Sc2SeTe2 (R3m), -1.2% biaxial strain in the (0001) plane / rev-vdW-DF2 / volume per atom 27 Å³ per atom